At the r²SCAN+rVV10 level, C₁₀H₅F₅Fe in P2₁/m shows a pressure derivative of the band gap of -6.4 meV/GPa, a calculated band-gap deformation potential dE_g/d ln V of 0.08 eV, a calculated derivative of the smallest direct gap with respect to ln V of 0.03 eV and a bulk modulus (K) of 12.5 GPa.
According to r2SCAN, LaGaTeO6 in P-31c has a pressure derivative of the band gap of 41.7 meV/GPa, a calculated band-gap deformation potential dE_g/d ln V of -5.94 eV, a calculated derivative of the smallest direct gap with respect to ln V of -6.14 eV and a bulk modulus (K) of 143 GPa.
According to r²SCAN+U, Mg1 O8 V3 in P2₁/c has a pressure derivative of the band gap of -16.8 meV/GPa, a calculated band-gap deformation potential dE_g/d ln V of 1.67 eV, a calculated derivative of the smallest direct gap with respect to ln V of 1.65 eV, a fractional change in magnetic moment per fractional change in volume of 0.24 and a bulk modulus (K) of 99.4 GPa.
According to r2SCAN, Cr1 Ga3 Mg2 S8 in R3̄m has a pressure derivative of the band gap of -5.3 meV/GPa, a calculated band-gap deformation potential dE_g/d ln V of 0.45 eV, a calculated derivative of the smallest direct gap with respect to ln V of 0.55 eV, a fractional change in magnetic moment per fractional change in volume of 0.32 and a bulk modulus (K) of 83.6 GPa.
At the r²SCAN+rVV10 level, C₅H₄O₄ in Cmcm shows a pressure derivative of the band gap of -63.4 meV/GPa, a calculated band-gap deformation potential dE_g/d ln V of 0.85 eV, a calculated derivative of the smallest direct gap with respect to ln V of 0.85 eV and a bulk modulus (K) of 13.4 GPa.
At the r²SCAN+U level, O5 Ti3 in C2/m shows a pressure derivative of the band gap of -20.5 meV/GPa, a calculated band-gap deformation potential dE_g/d ln V of 2.95 eV, a calculated derivative of the smallest direct gap with respect to ln V of 2.95 eV, a fractional change in magnetic moment per fractional change in volume of 1.59 and a bulk modulus (K) of 144 GPa.
According to r2SCAN, C3 Eu1 Na3 O9 in Ama2 has a pressure derivative of the band gap of 16.7 meV/GPa, a calculated band-gap deformation potential dE_g/d ln V of -0.99 eV, a fractional change in magnetic moment per fractional change in volume of 0.23 and a bulk modulus (K) of 59.5 GPa.
According to r²SCAN+rVV10, C₇H₁₂N₂O₂ in P1̄ has a pressure derivative of the band gap of -41.9 meV/GPa, a calculated band-gap deformation potential dE_g/d ln V of 0.65 eV, a calculated derivative of the smallest direct gap with respect to ln V of 0.88 eV and a bulk modulus (K) of 15.6 GPa.
According to r2SCAN, F6 Ir1 Zn1 in P3̄1c has a pressure derivative of the band gap of -10.1 meV/GPa, a calculated band-gap deformation potential dE_g/d ln V of 0.47 eV, a calculated derivative of the smallest direct gap with respect to ln V of 0.47 eV, a fractional change in magnetic moment per fractional change in volume of 0.05 and a bulk modulus (K) of 47.0 GPa.
At the r2SCAN level, tetragonal LaOF shows a pressure derivative of the band gap of 13.8 meV/GPa, a calculated band-gap deformation potential dE_g/d ln V of -1.58 eV, a calculated derivative of the smallest direct gap with respect to ln V of -1.58 eV and a bulk modulus (K) of 114 GPa.
According to r²SCAN+U, Cr1 Mn3 O24 P6 Te2 in P1 has a pressure derivative of the band gap of 1.5 meV/GPa, a calculated band-gap deformation potential dE_g/d ln V of -0.06 eV, a calculated derivative of the smallest direct gap with respect to ln V of -1.00 eV, a fractional change in magnetic moment per fractional change in volume of 0.01 and a bulk modulus (K) of 41.2 GPa.
At the r²SCAN+rVV10 level, C₉H₁₀BF₃N₃P in P2₁ shows a pressure derivative of the band gap of -195 meV/GPa, a calculated band-gap deformation potential dE_g/d ln V of 2.26 eV, a calculated derivative of the smallest direct gap with respect to ln V of 2.16 eV and a bulk modulus (K) of 11.6 GPa.
According to r2SCAN, Ag1 F6 Pt1 in P1̄ has a pressure derivative of the band gap of 11.5 meV/GPa, a calculated band-gap deformation potential dE_g/d ln V of -0.39 eV, a calculated derivative of the smallest direct gap with respect to ln V of -0.36 eV, a fractional change in magnetic moment per fractional change in volume of 0.00 and a bulk modulus (K) of 33.9 GPa.
At the r2SCAN level, K1 La1 O3 Pd1 in C2/m shows a pressure derivative of the band gap of 2.3 meV/GPa, a calculated band-gap deformation potential dE_g/d ln V of -0.15 eV, a calculated derivative of the smallest direct gap with respect to ln V of -0.79 eV and a bulk modulus (K) of 67.8 GPa.
At the r2SCAN level, Ba1 Fe2 O1 S2 in Pmmn shows a pressure derivative of the band gap of -39.2 meV/GPa, a calculated band-gap deformation potential dE_g/d ln V of 2.14 eV, a calculated derivative of the smallest direct gap with respect to ln V of 2.26 eV, a fractional change in magnetic moment per fractional change in volume of 0.23 and a bulk modulus (K) of 54.5 GPa.
According to r²SCAN+rVV10, C5H9Cl5MoNO2 in P21 has a pressure derivative of the band gap of -17.8 meV/GPa, a calculated band-gap deformation potential dE_g/d ln V of 0.23 eV, a calculated derivative of the smallest direct gap with respect to ln V of 0.69 eV, a fractional change in magnetic moment per fractional change in volume of 0.00 and a bulk modulus (K) of 13.2 GPa.